DFT results

As2CaIr2 (I4/mmm, No. 139), lattice fixed to that of SrIr2As2
functional: AM05
density of states within about 0.2 eV of the Fermi level: 0.412 states/eV per atom

ScTi3Sb2P2 (P3m1)
functional: LDA
density of states within about 0.2 eV of the Fermi level: 0.632 states/eV per atom

CsRb3K2As2 (P3m1), +2% uniaxial strain along [0001]
functional: LDA
density of states within about 0.2 eV of the Fermi level: 0.631 states/eV per atom

CoHfP2Ru (I-4m2, No. 119)
functional: AM05
density of states within about 0.2 eV of the Fermi level: 0.435 states/eV per atom

CaPt2Y (P4/mmm, No. 123), -0.75% uniaxial deformation along [001]
functional: rSCAN
density of states within about 0.2 eV of the Fermi level: 0.409 states/eV per atom
mean Fermi velocity: 7.322 10⁵ m/s

B2Mn2Rh (Cmmm, No. 65)
functional: LDA
density of states within about 0.2 eV of the Fermi level: 0.931 states/eV per atom
spin polarisation near the Fermi level: 6.66 %
largest spin moment on one atom: 2.163 μB

CLu3Mg (Pm-3m, No. 221)
functional: PBEsol
density of states within about 0.2 eV of the Fermi level: 1.222 states/eV per atom
shear modulus (Hill average): 40.69 GPa
Young's modulus (Hill average): 103.6 GPa
elastic constant C11: 113.4 GPa
elastic constant C12: 57.71 GPa
elastic constant C44: 52.45 GPa

B19 MoPt
functional: OFR2
density of states within about 0.2 eV of the Fermi level: 0.710 states/eV per atom
mean Fermi velocity: 3.793 10⁵ m/s

δ′-NTi2, under biaxial strain of +1% in the (001) plane
functional: rSCAN
density of states within about 0.2 eV of the Fermi level: 0.443 states/eV per atom

Co2Ga2Ge (P-3m1, No. 164)
functional: r2SCAN
density of states within about 0.2 eV of the Fermi level: 0.634 states/eV per atom
Drude plasma energy (mean over directions): 4.761 eV
Drude plasma energy (in the basal plane): 5.155 eV
Drude plasma energy (along c): 3.855 eV
resistivity times mean free path, ρλ (mean over directions): 10.01 10⁻¹⁶ Ω m²
resistivity times mean free path, ρλ (in the basal plane): 8.510 10⁻¹⁶ Ω m²

Pt3SeTe5 (R3, No. 146)
functional: BEEF-vdW
remark: doubtful
density of states within about 0.2 eV of the Fermi level: 0.437 states/eV per atom

Ge2Nb (Fddd, No. 70)
functional: SOGGA
density of states within about 0.2 eV of the Fermi level: 0.445 states/eV per atom

PdTa3 (Pm-3n, No. 223)
functional: vdW-DF-C09
density of states within about 0.2 eV of the Fermi level: 1.030 states/eV per atom

AgPt (Pmmn, No. 59)
functional: HSE06
remark: doubtful
density of states within about 0.2 eV of the Fermi level: 0.320 states/eV per atom
mean Fermi velocity: 9.578 10⁵ m/s

Mg2Pd3Sb (P-3m1, No. 164), under biaxial strain of +1.2% in the (0001) plane
functional: OFR2
density of states within about 0.2 eV of the Fermi level: 0.348 states/eV per atom
mean in-plane stress, positive in tension: 2.583 GPa

Ca2LaLu (P4mm)
functional: HISS
density of states within about 0.2 eV of the Fermi level: 1.067 states/eV per atom
mean Fermi velocity: 1.349 10⁵ m/s

Te2V (R3m, No. 160)
functional: r2SCAN+D3(BJ)
density of states within about 0.2 eV of the Fermi level: 0.214 states/eV per atom
mean Fermi velocity: 1.861 10⁵ m/s
spin polarisation near the Fermi level: 74.41 %
largest spin moment on one atom: 1.281 μB

AgCoHf4 (P4/mmm, No. 123)
functional: PBEsol
density of states within about 0.2 eV of the Fermi level: 0.616 states/eV per atom
spin polarisation near the Fermi level: -12.51 %
shear modulus (Hill average): 59.66 GPa
Young's modulus (Hill average): 155.9 GPa
elastic constant C11: 227.1 GPa
elastic constant C12: 81.81 GPa

HfZrTiTe6 (P3m1)
functional: LDA (VWN)
density of states within about 0.2 eV of the Fermi level: 0.418 states/eV per atom

Au2MoTa (Pmmm, No. 47)
functional: MS1
density of states within about 0.2 eV of the Fermi level: 0.839 states/eV per atom
mean Fermi velocity: 4.474 10⁵ m/s

AuCu3Sc4 (P4/mmm, No. 123)
functional: r2SCAN
density of states within about 0.2 eV of the Fermi level: 0.641 states/eV per atom

AgAlGa2Gd (I-4m2, No. 119)
functional: PBEsol+SOC
density of states within about 0.2 eV of the Fermi level: 0.397 states/eV per atom
largest spin moment on one atom: 6.757 μB
largest orbital moment on one atom, in size: 0.091 μB

CaLa2NSi (P4/mmm, No. 123)
functional: revTPSS
density of states within about 0.2 eV of the Fermi level: 0.442 states/eV per atom

Nb2Pd (Fmmm, No. 69)
functional: r2SCAN
density of states within about 0.2 eV of the Fermi level: 0.679 states/eV per atom
mean Fermi velocity: 5.270 10⁵ m/s

CaCu4In (F-43m)
functional: WC
density of states within about 0.2 eV of the Fermi level: 0.467 states/eV per atom

Cu2MgTa (Pmmm, No. 47)
functional: HSE03+SOC
density of states within about 0.2 eV of the Fermi level: 0.510 states/eV per atom
mean Fermi velocity: 6.225 10⁵ m/s

ScZrN2 (P4/mmm), -1.5% uniaxial strain along [110]
functional: r2SCAN
density of states within about 0.2 eV of the Fermi level: 0.212 states/eV per atom
mean Fermi velocity: 9.033 10⁵ m/s
energy relative to the unstrained cell: 4.070 meV/atom
uniaxial stress, positive in tension: -7.571 GPa

C2Fe2Sr (I4/mmm, No. 139)
functional: HISS
density of states within about 0.2 eV of the Fermi level: 0.136 states/eV per atom

GaNZr2 (R-3m, No. 166), lattice fixed to that of Ti2GaN
functional: r2SCAN+D3(BJ)-ATM
density of states within about 0.2 eV of the Fermi level: 0.264 states/eV per atom
mean Fermi velocity: 6.173 10⁵ m/s

Hf3N4Ta (Pmm2, No. 25), +1.5% uniaxial deformation along [100]
functional: LDA
density of states within about 0.2 eV of the Fermi level: 0.316 states/eV per atom

AgBaO2 (P4/mmm, No. 123)
functional: r2SCAN
density of states within about 0.2 eV of the Fermi level: 0.152 states/eV per atom
mean Fermi velocity: 8.610 10⁵ m/s

CuNb4Sc (P4/mmm, No. 123), lattice fixed to that of ScZr4Cu
functional: PBEsol
density of states within about 0.2 eV of the Fermi level: 1.660 states/eV per atom
Drude plasma energy (mean over directions): 4.051 eV
Drude plasma energy (in the basal plane): 4.312 eV
Drude plasma energy (along c): 3.471 eV
resistivity times mean free path, ρλ (mean over directions): 9.127 10⁻¹⁶ Ω m²
resistivity times mean free path, ρλ (in the basal plane): 7.836 10⁻¹⁶ Ω m²